At the RPBE on rescaled r2SCAN geometries level, the Cl_Mo-N_i pair in Mo (Im-3m) (supercell: 108 sites, separation: 2.41 Å, shared host neighbors: none, Mo neighbors of N: 5) (remark: not checked against measurements; the interaction reaches far, so further shells and periodic images may matter) shows a binding energy of the complex (positive if association is favoured) of 1.101 eV.